According to HSE06, Co4Ag (R-3m, #166) (remark: doubtful: it includes the strain energy of another functional's geometry) has a heat of formation of 0.13 eV/atom.